Simulation summary

Q: What does LAK give for Cl on N's site in a stack of monoclinic ZrO2(010) between TiN(001) electrodes with 5.5 more O per nm² (in the electrode's outer plane at interface 1, at a site bonded to 5 Ti, 9.2×10¹³ per cm²) (remark: one site in one model; includes a wider rearrangement of the stack; not checked against measurements)?
A: The formation energy at the electrode's Fermi level (against Cl2 molecules and N2 molecules) is 1.49 eV.

Task: estimate the LAK result for F on O's site in a stack of amorphous HfO2 between TiN(001) electrodes with 5.2 more O per nm² (9.5 Å from the electrode's outer plane at interface 1, in the amorphous HfO2, at a site bonded to 4 Hf, 8.6×10¹³ per cm²) (remark: one site in one model; includes a wider rearrangement of the stack; not checked against measurements).
Answer: formation energy at the electrode's Fermi level (against F2 molecules and O2 molecules) -0.61 eV